At the HISS level, CaLaAuZn (F-43m) shows a density of states within about 0.4 eV of the Fermi level of 0.555 states/eV per atom.
At the PBEsol level, a neutral Al vacancy (next to 6 Ni) in HfNiAuAl (P-3m1) (32-atom cell) shows a density of states within about 0.4 eV of the Fermi level of 0.492 states/eV per atom.
According to r2SCAN+rVV10, Hg substituting for Al in FeAl (Pm-3m) (25% Hg) (remark: doubtful: the cells may be in different spin or electronic states, so their differences needn't come from the stated change) has a density of states within about 0.4 eV of the Fermi level of 1.046 states/eV per atom and a spin polarisation near the Fermi level of -73.20 %.
According to PBEsol, neutral zinc on the platinum site in RhPt2Zn (Cmmm) (32-atom cell) has a density of states within about 0.4 eV of the Fermi level of 0.732 states/eV per atom.
According to mBEEF, SrZn4Ge3 (P4/mmm) has a density of states within about 0.4 eV of the Fermi level of 0.215 states/eV per atom.
According to optB86b-vdW, nitrogen-site arsenic in Hf2InN (R-3m) (1 in 7) has a density of states within about 0.4 eV of the Fermi level of 0.396 states/eV per atom.
At the HSE06 level, scandium-site lutetium in LaSc2Zn (P4/mmm) (1 in 16) shows a density of states within about 0.4 eV of the Fermi level of 0.852 states/eV per atom.
At the GAM level, neutral calcium on the gold site in BaCaAu2 (Fm-3m) (32-atom cell) shows a density of states within about 0.4 eV of the Fermi level of 0.660 states/eV per atom.
At the r²SCAN level, a neutral nickel vacancy in NbCoNiAl (F-43m) (32-atom cell) shows a density of states within about 0.4 eV of the Fermi level of 0.606 states/eV per atom, a spin polarisation near the Fermi level of -36.36 %, a net spin moment of the cell of 13.68 μB and a largest spin moment on one atom of 1.561 μB.
At the rev-vdW-DF2 level, titanium-site hafnium in Pb2TiNbO6 (P4/mmm) (1 in 4) shows a density of states within about 0.4 eV of the Fermi level of 0.304 states/eV per atom.
According to MS-PBEl, Nb4Pt4S15Br (P3m1) has a density of states within about 0.4 eV of the Fermi level of 0.311 states/eV per atom.
According to rVV10, gallium-site silver in hexagonal gallium telluride (P63/mmc) (1 in 16) has a density of states within about 0.4 eV of the Fermi level of 0.157 states/eV per atom.
At the r²SCAN level, titanium-site vanadium in TiMnGa4 (P4/mmm) (1 in 4) (remark: doubtful: the cells may be in different spin or electronic states, so their differences needn't come from the stated change) shows a density of states within about 0.4 eV of the Fermi level of 0.426 states/eV per atom and a net spin moment of the cell of 3.541 μB.
According to LDA, CaScS2 (R-3m) has a density of states within about 0.4 eV of the Fermi level of 0.421 states/eV per atom.
At the HSE06 level, Ta3Fe (Pm-3n) shows a density of states within about 0.4 eV of the Fermi level of 0.499 states/eV per atom.
At the r2SCAN+SOC level, yttrium hexaboride (Pm-3m) shows a density of states within about 0.4 eV of the Fermi level of 0.116 states/eV per atom.
According to r²SCAN, ZrTiCu (P4/nmm) has a density of states within about 0.4 eV of the Fermi level of 0.845 states/eV per atom, a shear modulus (Hill average) of 39.88 GPa, a Young's modulus (Hill average) of 107.5 GPa, an elastic constant C11 of 144.1 GPa, an elastic constant C12 of 108.7 GPa and an elastic constant C13 of 85.60 GPa.
At the HISS level, neutral germanium on the carbon site in Lu5Ge3C (P63/mcm) (36-atom cell) shows a density of states within about 0.4 eV of the Fermi level of 0.290 states/eV per atom.
At the r²SCAN level, iridium-site cobalt (site 2 of 2) in V3MnIr4 (Cmmm) (1 in 16) (remark: doubtful) shows a density of states within about 0.4 eV of the Fermi level of 0.719 states/eV per atom, a spin polarisation near the Fermi level of -23.25 %, a net spin moment of the cell of 2.333 μB and a largest spin moment on one atom of 3.344 μB.
According to r2SCAN+D3(BJ)-ATM+SOC, WC-type zirconium monotelluride has a density of states within about 0.4 eV of the Fermi level of 0.224 states/eV per atom.
At the SOGGA level, a neutral copper vacancy (site 3 of 3) in CaCu12 (C2/m) (26-atom cell) shows a density of states within about 0.4 eV of the Fermi level of 0.327 states/eV per atom.
At the HSE06+D3(BJ) level, 1T-tantalum disulfide (P-3m1) shows a density of states within about 0.4 eV of the Fermi level of 0.341 states/eV per atom.
According to HSE06, a neutral boron self-interstitial in Mn2Rh6B (Fm-3m) (36-atom cell) has a density of states within about 0.4 eV of the Fermi level of 0.505 states/eV per atom and a spin polarisation near the Fermi level of 7.44 %.
At the BEEF-vdW level, NiAlO4 (Pmmm) shows a density of states within about 0.4 eV of the Fermi level of 0.593 states/eV per atom, a spin polarisation near the Fermi level of -60.83 % and a largest spin moment on one atom of 0.312 μB.
According to PBEsol, aluminum-site indium in ScRhGaAl4 (P4/mmm) (1 in 16) has a density of states within about 0.4 eV of the Fermi level of 0.294 states/eV per atom.
At the optPBE-vdW level, molybdenum-site zinc in A15 Mo3Ge (Pm-3n) (1 in 24) shows a density of states within about 0.4 eV of the Fermi level of 0.553 states/eV per atom.
At the HSEsol level, Hf3Zr3C4N2 (P-3m1) shows a density of states within about 0.4 eV of the Fermi level of 0.153 states/eV per atom.
At the optB88-vdW level, selenium-site iodine (site 5 of 6) in TaW3S2Se6 (Pm) (1 in 12) shows a density of states within about 0.4 eV of the Fermi level of 0.320 states/eV per atom.
At the PBEsol level, vanadium-site hafnium in VMo7 (R-3m) (1 in 4) shows a density of states within about 0.4 eV of the Fermi level of 0.549 states/eV per atom.
At the optPBE-vdW level, BaCu2Ga5 (Immm) shows a density of states within about 0.4 eV of the Fermi level of 0.328 states/eV per atom.
At the HSE06 level, a neutral magnesium vacancy in Mg3PdGa2Al3 (P31m) (27-atom cell) shows a density of states within about 0.4 eV of the Fermi level of 0.297 states/eV per atom.
At the OFR2 level, tantalum-site hafnium in TaSnSe2 (P63/mmc) (1 in 8) shows a density of states within about 0.4 eV of the Fermi level of 0.445 states/eV per atom.